First-principles data

* Pb5SSe3Te in R3m, no. 160: r²SCAN (remark: without LO-TO splitting) highest optical phonon frequency at Γ 201 cm⁻¹
* Mg3Cd4S5Se2 in R3m, no. 160: r²SCAN (remark: without LO-TO splitting) highest optical phonon frequency at Γ 382 cm⁻¹
* Mg3ZrSc2Pd6 in Immm: GGA-PBEsol (remark: without LO-TO splitting) highest optical phonon frequency at Γ 277 cm⁻¹
* MgB2SeS3 in Cm, no. 8, (100) biaxial strain, ε = +2.25%: GGA-PBEsol (remark: without LO-TO splitting) highest optical phonon frequency at Γ 758 cm⁻¹
* TaWRu4Pt2 in C2/m, no. 12: GGA-PBEsol (remark: without LO-TO splitting) highest optical phonon frequency at Γ 256 cm⁻¹
* TeOF2 in Pca21, no. 29: HSE06+D3(BJ) (remark: without LO-TO splitting) highest optical phonon frequency at Γ 782 cm⁻¹
* HfPbS3Te in P3m1: r2SCAN+rVV10 (remark: without LO-TO splitting) highest optical phonon frequency at Γ 322 cm⁻¹
* In2Al3P4Sb in R3m, no. 160, (11-20) biaxial strain, ε = +2%: PET-OMat-S (machine-learned potential) (remark: without LO-TO splitting) highest optical phonon frequency at Γ 408 cm⁻¹
* PtAg3 in Pm-3m, no. 221: LDA (remark: without LO-TO splitting) highest optical phonon frequency at Γ 197 cm⁻¹
* Hf2ZrS4Se2 in Cm: SevenNet-0+D3(BJ) (machine-learned potential) (remark: without LO-TO splitting) highest optical phonon frequency at Γ 317 cm⁻¹
* WMoPt2 in P4/mmm: SOGGA (remark: without LO-TO splitting) highest optical phonon frequency at Γ 228 cm⁻¹
* In6PSb5 in C222, no. 21, at a pressure of 1.5 GPa: PET-OMat-S (machine-learned potential) (remark: without LO-TO splitting) highest optical phonon frequency at Γ 283 cm⁻¹